Mobile holes (h⁺) in potassium hexafluoroaurate(V) (space group R-3m, #166) was studied in HSE06 + spin-orbit coupling (remark: The holes are so heavy that they may hop rather than move in bands, which the calculation assumes), where its thermopower S with 1e+18 carriers/cm³ at room temperature equals 826 μV K⁻¹, its thermopower S with 1e+19 carriers/cm³ at room temperature equals 628 μV K⁻¹, its thermopower S with 1e+20 carriers/cm³ at room temperature equals 429 μV K⁻¹ and its thermopower S with 1e+21 carriers/cm³ at room temperature equals 228 μV K⁻¹. Within r2SCAN+rVV10, GeSiSe3 (space group C2/m, #12) (absolute temperature 300 K) is found to have a lattice thermal conductivity along the a axis within a single 100 nm grain of 2.4 W m-1 K-1, a lattice contribution to the thermal conductivity along b within one grain of size 100 nm of 7.7 W m-1 K-1 and a single-grain lattice thermal conductivity κ_l (c axis, 100 nm grain) of 0.50 W m-1 K-1. Within HSE06 + spin-orbit coupling, mobile holes (h⁺) in C8H8Cl2N4Zn (space group Ccce, #68) is found to have a thermopower S with 1e+18 carriers/cm³ at 600 K of 717 μV K⁻¹, a thermopower S with 1e+19 carriers/cm³ at 600 K of 519 μV K⁻¹, a thermopower S with 1e+20 carriers/cm³ at 600 K of 322 μV K⁻¹ and a thermopower S with 1e+21 carriers/cm³ at 600 K of 133 μV K⁻¹. Mobile holes (h⁺) in InTeS (space group P2_1/c, #14) was studied in HSE06 + spin-orbit coupling, where its thermopower S with 1e+18 carriers/cm³ at 600 K equals 217 μV K⁻¹, its thermopower S with 1e+19 carriers/cm³ at 600 K equals 465 μV K⁻¹, its thermopower S with 1e+20 carriers/cm³ at 600 K equals 284 μV K⁻¹ and its thermopower S with 1e+21 carriers/cm³ at 600 K equals 90 μV K⁻¹. Mobile holes (h⁺) in CsCdAuS2 (space group Cmme, #67) was studied in r2SCAN + spin-orbit coupling, where its thermopower S with 1e+18 carriers/cm³ at 900 K equals 736 μV K⁻¹, its thermopower S with 1e+19 carriers/cm³ at 900 K equals 538 μV K⁻¹, its thermopower S with 1e+20 carriers/cm³ at 900 K equals 342 μV K⁻¹ and its thermopower S with 1e+21 carriers/cm³ at 900 K equals 156 μV K⁻¹. Dion–Jacobson layered perovskite CsBa2Nb3O10 was studied in r²SCAN, where its highest polar LO phonon frequency equals 947 1/cm. BaBiO2F (space group P2_1/m, #11) was studied in r²SCAN, where its Froehlich coupling parameter of the electron polaron equals 4.41, its stabilisation energy of the electron polaron equals 222 meV, its polaronic electron mass equals 4.7 m₀, its α_h equals 4.49, its hole-polaron binding energy E_b equals 228 meV and its effective mass of the hole polaron equals 5.0 m₀. Within r²SCAN, Pt8In2As (space group P4/mmm) is found to have a mean phonon frequency ⟨ω⟩ for Pt atoms of 106 1/cm, a mean phonon frequency ⟨ω⟩ for In atoms of 136 1/cm and a mean phonon frequency ⟨ω⟩ for As atoms of 191 1/cm.